Task: estimate the DFT (PBEsol) result for Ca₃SrTa₂O₉ (space group P6₃/m).
Answer: ΔH_f -3.1 eV atom⁻¹

Q: What does AM05 give for Ga3Al2N4P (space group Cm)?
A: The theoretical direct band gap is 0.551 eV.